According to PBEsol, NaLi2LaSb2 [P-3m1, #164] (remark: doubtful: the gap is so narrow that the bands may be inverted) has a hole effective mass m_h* harmonically averaged over directions of 0.336 m_e.
According to PBEsol, ordered Mg2In0.5Ga0.5AsN4 [Pm, #6] (remark: doubtful) has a hole effective mass m_h* harmonically averaged over directions of 1.532 m_e.
According to PBEsol+D3, CaTlO6I [P312, #149] (remark: doubtful) has a hole effective mass m_h* harmonically averaged over directions of 5.001 m_e.
According to PBEsol, RbCs2TeH [P4/mmm, #123] (remark: doubtful) has a hole effective mass m_h* harmonically averaged over directions of 0.575 m_e.
According to GAM, SrY2Te4 [P2/m, #10] has a hole effective mass m_h* harmonically averaged over directions of 0.390 m_e, a modulus of rigidity (Hill average) of 17.37 GPa, an E_VRH of 42.95 GPa, a Poisson's ratio (Voigt–Reuss–Hill average) of 0.237, a longitudinal sound speed in the polycrystalline material of 3.267 km/s and a polycrystalline shear wave velocity of 1.919 km/s.
According to LDA+U, PtO2F2 [P-1] has a hole effective mass m_h* harmonically averaged over directions of 2.877 m_e.
According to PBEsol, K2InTlI6 [R3, #146] has a hole effective mass m_h* harmonically averaged over directions of 0.952 m_e, a modulus of rigidity (Hill average) of 4.00 GPa, an E_VRH of 10.91 GPa, an elastic constant C11 of 21.96 GPa and an elastic constant C12 of 13.98 GPa.
According to r2SCAN, ordered In0.5Al0.5P0.5Sb0.5 [Pm, #6] (remark: doubtful) has a hole effective mass m_h* harmonically averaged over directions of 0.377 m_e.
At the r2SCAN+rVV10 level, MgCdZnTe3 [P63mc, #186] shows a hole effective mass m_h* harmonically averaged over directions of 0.336 m_e.
At the WC level, BeZn2S3 [Imm2, #44] shows a hole effective mass m_h* harmonically averaged over directions of 0.445 m_e.
At the r2SCAN level, Fr2NbSeICl4 [I4mm, #107] shows a hole effective mass m_h* harmonically averaged over directions of 1.136 m_e, a highest zone-center phonon frequency of the computed cell of 345.8 cm^-1 and a formation energy referenced to the I4mm phases of Fr2NbSeCl5 and Fr2NbSeI5 of -1.562 meV atom⁻¹.
At the PBEsol level, Li2PbGeCl6 [R3, #146] shows a hole effective mass m_h* harmonically averaged over directions of 2.788 m_e, a modulus of rigidity (Hill average) of 8.17 GPa, an E_VRH of 21.44 GPa, an elastic constant C11 of 32.97 GPa and an elastic constant C12 of 18.68 GPa.
At the mBEEF level, Cs2Na2HgAs2 [R-3m, #166] (remark: doubtful) shows a hole effective mass m_h* harmonically averaged over directions of 1.867 m_e.
At the r2SCAN+rVV10 level, FrRbKH3 [C2/m, #12] shows a hole effective mass m_h* harmonically averaged over directions of 0.822 m_e and a formation energy referenced to the P-3m1 phases of FrK2H3 and FrRb2H3 of 2.540 meV atom⁻¹.
At the PBEsol level, ordered CdS0.25Se0.5Te0.25 [I-42m, #121] shows a hole effective mass m_h* harmonically averaged over directions of 0.168 m_e, a modulus of rigidity (Hill average) of 15.53 GPa, an E_VRH of 42.31 GPa, an elastic constant C11 of 63.16 GPa and an elastic constant C12 of 45.01 GPa.
According to PBEsol, Cd4SiGeO8 [F-43m] has a hole effective mass m_h* harmonically averaged over directions of 1.171 m_e, a modulus of rigidity (Hill average) of 49.60 GPa, an E_VRH of 135.0 GPa, an elastic constant C11 of 227.3 GPa and an elastic constant C12 of 129.4 GPa.